DFT results

r2SCAN+rVV10 predicts that a neutral O vacancy (site 3 of 4) in ZnTiNb2O8 [P2] (24-atom cell, from the pure elements) has a defect formation energy of 5.99 eV.
AM05 gives a neutral Sc vacancy (14-fold site) in Mg5Sc3 [Cmmm] (32-atom cell, Mg-rich) (remark: doubtful: it includes the strain energy of another functional's geometry) a defect formation energy of 1.23 eV.